{"formula": "K₃NaAg₂SbBi", "sg": "Pm", "case": "Pm atomic arrangement with 52% mixed pairs", "xc": "GGA-PBEsol", "remark": "doubtful: a label or description may not fit the structure that was computed", "total energy minus that of the Pm configuration in which 48% of pairs are unlike [meV per atom]": 1.937}